Simulation summary

formula & space group & case & theory & remark & result \\
\hline
GaIn$_3$Se$_4$ & I$\bar{4}$2m & - & r²SCAN & - & energy of formation -0.57 eV/atom \\
MoTaN$_2$ & C2/m & -0.8% axial strain in the [010] direction & GGA-PBEsol & - & density of states within about 0.4 eV of the Fermi level 0.378 states/eV per atom \\
AuPt & P$\bar{6}$m2 & +2.25% (0001) biaxial strain & r²SCAN & doubtful & density of states within about 0.2 eV of the Fermi level 0.520 states/eV per atom; energy relative to the unstrained cell 14.45 meV/atom \\
hexagonal Ge$_2$Sb$_2$Te$_5$ & P$\bar{3}$m1 & +2% axial strain in the [1$\bar{1}$00] direction & rev-vdW-DF2 & - & energy relative to the unstrained cell 2.324 meV/atom; uniaxial stress, positive in tension 1.216 GPa \\
SnTiPb$_2$O$_6$ & I4mm & +1.6% (001) biaxial strain & GGA-PBEsol & - & mean electron mass 0.31 m_e \\
AlB$_5$N$_3$P$_3$ & Amm2 & - & HSE06@PBE & - & computed band gap 1.14 eV \\
YAlO3 & R-3c & +0.75% biaxial strain in the (0001) plane & r²SCAN & - & lowest optical phonon at the zone centre (negative if imaginary) 57.08 cm⁻¹ \\
ZrHfO$_4$ & P2$_1$/m & +1% axial strain in the [100] direction & GGA-PBEsol & doubtful & hole mass (harmonic mean over directions) 1.201 m_e \\
Fe2RuScO6 & R3 & - & PET-OMat-S (machine-learned potential) & - & volume 11.0 Å³/atom \\
ZnPdZr$_6$ & Pm$\bar{3}$ & - & GGA-PBEsol & - & density 7.543 g/cm³; mean distance to the nearest neighbour 2.779 Å; lattice constant a 5.410 Å; mean distance from the Pd site to its 12 nearest neighbours 3.022 Å \\
AlInPSb & R3m & +2% biaxial (0001) strain at constant perpendicular cell length & r2SCAN+D3(BJ) & - & computed smallest direct gap 0.400 eV \\
CuAl & P$\bar{6}$m2 & +2% axial strain in the [1$\bar{1}$00] direction & DFT-LDA & doubtful & uniaxial stress, positive in tension 2.430 GPa \\
ZrCs$_4$GeCl$_{12}$ & R$\bar{3}$m & - & PET-OMat-S (machine-learned potential) & - & lowest optical phonon at the zone centre (negative if imaginary) 22.45 cm⁻¹ \\
TiZrCa$_2$O$_6$ & Fm$\bar{3}$m & - & MACE-MPA-0 (machine-learned potential) & - & volume 13.0 Å³/atom \\
HfTiNiSi2 & I-4m2 & - & SevenNet-l3i5 (machine-learned potential) & - & shear modulus (Hill average) 30.31 GPa; Young's modulus (Hill average) 84.73 GPa; elastic constant C11 156.3 GPa; elastic constant C12 151.0 GPa; elastic constant C13 96.22 GPa; elastic constant C33 246.4 GPa \\
TaNbMo2S8 & Pm & - & GFN1-xTB (tight binding) & - & density of states within about 0.4 eV of the Fermi level 0.583 states/eV per atom \\
PbGe$_9$ & Imm2 & -3% axial strain in the [100] direction & GGA-PBE & - & volume 25.2 Å³/atom \\
Ru$_2$LaNaO$_6$ & P4/mmm & - & MS2 & - & computed band gap 0.00 eV \\
B2 MoW & Pm$\bar{3}$m & - & MS2 & doubtful: it includes the strain energy of another functional's geometry & energy of formation -0.01 eV/atom \\
AlIn$_2$As$_3$ & Pm & -1.2% axial strain in the [100] direction & GGA-PBE & - & mean electron mass 0.03 m_e \\
GaFeO$_2$Cl$_2$ & - & free-standing 2D crystal & rSCAN & - & net moment 0.00 μB/atom \\
AlSi$_2$O$_6$ & C222 & - & GGA-PBEsol & - & lattice constant a 5.097 Å; lattice constant b 9.193 Å; lattice constant c 5.797 Å; density 2.190 g/cm³; mean distance to the nearest neighbour 1.626 Å \\
Ta2NbWAl12 & Pmmm & at 10 GPa & GGA-PBEsol & - & computed band gap 0.00 eV \\
beta-K$_2$CO$_3$ & C2/c & - & HSEsol & - & computed band gap 5.44 eV \\